Computed values

Q: What does PBEsol with the coupling to phonons give for Li₅Zn₄ [P3̄m1, no. 164]?
A: The γ is 9.74 mJ/(mol K²).

Q: What does r2SCAN meta-GGA give for NaPSn [R3m, no. 160]?
A: The atomic volume is 26 Å3/atom.

Q: What does DFT (PBEsol) give for AlBO₄Sr [Pccn, no. 56]?
A: The mass per unit volume is 3.29 g/cm^3.

Task: estimate the r2SCAN meta-GGA result for rubidium auride [P4₂/mmc, no. 131].
Answer: mass per unit volume 6.02 g/cm^3, decomposition energy (negative if stable) 102 meV per atom, E_coh 2.31 eV/atom and DOS at the Fermi level 0.41 per eV per atom
Experimentally, RbAu (CsCl type, Pm-3m) has a density of 6.78 g/cm³.

Task: estimate the HSE06 hybrid DFT result for B₄Nb₃O₁₆Ta [P4̄m2, no. 115].
Answer: calculated band-gap energy (incl. SOC) 4.39 eV

Task: estimate the DFT (PBEsol) result for WCrCo2B2 [Pmn21] (wavelength: 450, thickness: 10).
Answer: b* (yellowness/blueness) 3, CIE 1976 a,b chroma 3, flat-surface solar absorptance 37 %, visible light transmission (VLT) at 10 nm film thickness 15 %, hyperbolic window width ΔE 0.00 eV and 450 nm reflectivity contrast between light polarizations 11 points

Task: estimate the DFT (PBE) result for LaAgAl [I41md].
Answer: formation energy -0.3 eV/atom

Q: What does r2SCAN meta-GGA give for AsF₄Tl [P2₁/m, no. 11]?
A: The magnetic moment per atom is 0.0 Bohr magnetons per atom.